[HSE06] AuCsC2 in P4/mmm: unit-cell parameter a = 4.843 Å, cell length c = 5.206 Å, density ρ = 4.813 g/cm³, average distance from each atom to its closest neighbor = 1.984 Å
[EAM (force field)] CuAu3 in I4/mmm, (100) biaxial strain, ε = +1.2% (remark: without LO-TO splitting): ω_max(Γ) = 169 cm-1
[GFN1-xTB (tight binding)] Ga3Al2BP6 in Pmm2: average volume per atom = 20 Å³/atom
[PBEsol+SOC] Au4Se4IBr3 in P1 (remark: doubtful: it includes the strain energy of another functional's geometry): E_form = -0.1 eV atom⁻¹
[OFR2] Sn2Ni2ScLa in P-3m1: N(E) within ~0.2 eV of EF = 0.455 states/eV per atom
[PBEsol] Pd5Hf in Cmmm, constrained to the TiPd5 lattice: computed energy band gap = 0.0 eV
[PBEsol] Fe2RuIrSr2Si4 in C222 (remark: without LO-TO splitting): ω_max(Γ) = 445 cm-1
[BEEF-vdW] Ir7Fe in Fm-3m (remark: not the ground state): B0 = 295 GPa
[HISS] RhTa in Pmma, constrained to the MoRh lattice: N(E) within ~0.2 eV of EF = 0.466 states/eV per atom, average vF = 6.578 10⁵ m/s
[PBEsol] PbSnBeMgP2As2 in P1: B0 = 60 GPa
[HSE12+SOC] W2Ti in Fd-3m: N(E) within ~0.2 eV of EF = 0.267 states/eV per atom
[r²SCAN] NiCuBa2O4 in C2/m, -3% biaxial strain parallel to (001), zero out-of-plane strain (remark: without LO-TO splitting): ω_max(Γ) = 595 cm-1
[r²SCAN+D3(BJ)] InGaS3 in Cmc21, -0.75% biaxial strain in the (010) plane: total energy per atom referenced to zero strain = 1.089 meV per atom, average in-plane stress (tensile positive) = -1.064 GPa
[HSE06] Ti2Si3 in Fdd2: N(E) within ~0.2 eV of EF = 0.445 states/eV per atom
[r²SCAN] Pt7Ag in Fm-3m: density ρ = 19.82 g/cm³, average distance from each atom to its closest neighbor = 2.794 Å, unit-cell parameter a = 7.904 Å, ⟨dNN⟩ (Ag site, 12-fold coordination) = 2.794 Å
[PET-OMAD-S (machine-learned potential)] Al3AuSr in I4mm (remark: without LO-TO splitting): ω_max(Γ) = 317 cm-1
[OFR2] LaMg2As2 in P-3m1: N(E) within ~0.2 eV of EF = 0.369 states/eV per atom
[MACE-MPA-0+D3(BJ) (machine-learned potential)] Ga5In3P2As6 in R3m, (0001) biaxial strain, ε = +0.8%: total energy per atom referenced to zero strain = 1.252 meV per atom, average in-plane stress (tensile positive) = 1.016 GPa
[r²SCAN] Nb2Ta3HfC3 in P3m1 (remark: doubtful): N(E) within ~0.2 eV of EF = 0.427 states/eV per atom
[HSE06] FeNiZn2 in P4/mmm: computed energy band gap = 0.0 eV
[r²SCAN] TlRbS2 in P-6m2 (remark: doubtful): reciprocal of the direction-averaged inverse hole effective mass = 1.660 mₑ
[PBEsol] BaAu5 in P6/mmm: N(E) within ~0.4 eV of EF = 0.407 states/eV per atom, highest Gamma-point phonon wavenumber of the calculated cell = 169.3 cm-1
[PBEsol] CuAgHf in I4mm: N(E) within ~0.2 eV of EF = 0.557 states/eV per atom, average vF = 2.699 10⁵ m/s, Hill shear modulus = 30.72 GPa, Young's modulus (Voigt–Reuss–Hill average) = 86.03 GPa, elastic stiffness coefficient c11 = 152.8 GPa, elastic stiffness coefficient c12 = 150.2 GPa
[MEAM (force field)] L12 TiAl3 in Pm-3m, +1% uniaxial strain along [110], other dimensions held: frequency of the lowest Γ-point optical mode (negative values denote imaginary frequencies) = 217.3 cm-1